## orthorhombic Sr3As2 (strontium arsenide) (space group Immm)
HISS results
remark: doubtful: it includes the strain energy of another functional's geometry
energy relative to the P-3m1 structure: 64.16 meV/atom

## rutile NiO2
LDA results
remark: doubtful: it includes the strain energy of another functional's geometry
energy relative to the P-3m1 structure: 64.95 meV/atom

## rhombohedral TiCuB (titanium copper boride) (space group R-3m)
LAK results
remark: doubtful: it includes the strain energy of another functional's geometry
energy relative to the P-3m1 structure: 13.82 meV/atom

## rhombohedral Sc2CI2 (space group R-3m), C2/m symmetry prior to optimization
rev-vdW-DF2 results
energy relative to the P-3m1 structure: 0.62 meV/atom

## cubic ZnAs2 (zinc arsenide) (space group Pa-3)
PBEsol results
remark: doubtful
energy relative to the P-3m1 structure: 33.62 meV/atom

## trigonal Sn3Se2Te (space group P-3m1), P3m1 symmetry prior to optimization
RPA@r2SCAN results
energy relative to the P-3m1 structure: -0.18 meV/atom

## B8 MgTe
r2SCAN+D3(BJ) results
energy relative to the P-3m1 structure: -46.50 meV/atom

## rhombohedral Nb2CSe2 (space group R-3m), R-3m symmetry prior to optimization
LDA results
remark: doubtful: it includes the strain energy of another functional's geometry
energy relative to the P-3m1 structure: 4.42 meV/atom

## hexagonal RbKNaSb (rubidium potassium sodium antimonide) (space group P-6m2)
SCAN results
energy relative to the P-3m1 structure: 3.79 meV/atom

## SrAg2Te2 (space group C2/c)
PBEsol results
energy relative to the P-3m1 structure: 80.95 meV/atom

## monoclinic PdAuAl2 intermetallic (space group C2/m)
HSE06 results
remark: doubtful: it includes the strain energy of another functional's geometry
energy relative to the P-3m1 structure: -99.81 meV/atom

## MgIr2Sn2 (space group P4/nmm)
r2SCAN+SOC results
remark: doubtful: it includes the strain energy of another functional's geometry
energy relative to the P-3m1 structure: 208.3 meV/atom